Crystal  Space group  Theory  Distance between the nearest hydrogen and oxygen atoms [Å]  Distance between the nearest carbon and hydrogen atoms [Å]  Distance between the nearest boron and oxygen atoms [Å]  d_NN(C–C) [Å]  Distance between the nearest carbon and bromine atoms [Å]
C6H6BBrO2  P-1  r²SCAN+rVV10  0.98  1.08  1.37  1.39  1.92